VWCrN3 in P3m1 by MACE-MPA-0 (machine-learned potential) → bulk modulus B_0 290 GPa
Sc4YN5 in C2/m by PET-MAD-S 1.6 (machine-learned potential) → bulk modulus B_0 179 GPa
Sb2Se in #141 by PET-OMAD-S (machine-learned potential) → bulk modulus B_0 55 GPa
Ca2NF in P-3m1 by PET-MAD-S 1.6 (machine-learned potential) → bulk modulus B_0 72 GPa
Mo5CrN6 in C2/m by SevenNet-0 (machine-learned potential) → bulk modulus B_0 328 GPa
infinite-layer CaFeO2 in #123 by WC → bulk modulus B_0 123 GPa
Fe2Co4InSi in R-3m by PET-OMat-S (machine-learned potential) → bulk modulus B_0 181 GPa
RuNbO4 in #65 by PBE → bulk modulus B_0 228 GPa
MgZnF4 in Cmmm by SevenNet-l3i5 (machine-learned potential) → bulk modulus B_0 94 GPa
half-Heusler LuNiSb by PBEsol → bulk modulus B_0 109 GPa
Fe2CoNi in #47 by MACE-MPA-0 (machine-learned potential) → bulk modulus B_0 147 GPa
InGaAl2Se6 in #146 by MACE-MPA-0 (machine-learned potential) → bulk modulus B_0 63 GPa
Zn2SeTe in #156 by Stillinger-Weber (force field) → bulk modulus B_0 78 GPa
Co3NiCu3Hg in #187 by PET-OMat-S (machine-learned potential) → bulk modulus B_0 149 GPa
Sc2GaAlO6 in R3 by SevenNet-0+D3(BJ) (machine-learned potential) → bulk modulus B_0 203 GPa
InGa2Sb3 in #44 by LDA → bulk modulus B_0 52 GPa